* GaAlSbAs in Cmmm, No. 65: PET-OMAD-S (machine-learned potential) energy of formation -0.16 eV per atom
* Rb4CsI5 in Immm, No. 71: HSE06 energy of formation -1.72 eV per atom
* TaCaGe in P4/nmm, No. 129: HSE06 (remark: doubtful: it includes the strain energy of another functional's geometry) energy of formation -0.46 eV per atom
* InV5C2 in Immm, No. 71: HSE06 energy of formation -0.40 eV per atom
* ZnNa2PH in P21/m, No. 11: LDA (remark: doubtful: it includes the strain energy of another functional's geometry) energy of formation -0.36 eV per atom
* ScPt2Ge in Cmcm: rVV10 (remark: doubtful: it includes the strain energy of another functional's geometry) energy of formation -0.90 eV per atom
* Ag3Ba2Se2S2 in I4/mmm, No. 139: r2SCAN energy of formation -1.12 eV per atom
* ZnHgMg2S4 in R3m, No. 160: HSE06 energy of formation -1.07 eV per atom
* MgHgBeS3 in P3m1: MACE-MPA-0 (machine-learned potential) energy of formation -0.75 eV per atom
* La4SeS3 in Pm-3m, No. 221: PET-OMat-S (machine-learned potential) energy of formation -2.11 eV per atom
* GaAu2Zr in Fm-3m, No. 225: PET-MAD-S 1.6 (machine-learned potential) energy of formation -0.46 eV per atom
* NbMoSe4 in Pmma, No. 51: rVV10 energy of formation -0.69 eV per atom